r2SCAN, against HSE06's band edges gives Zn-site In (InZn) in Zn3TeS2 (space group Cc, no. 9) a dopant donor ionization energy EC − ED of 0.70 eV and a depth of the deepest CTL from the closest band edge of 0.70 eV.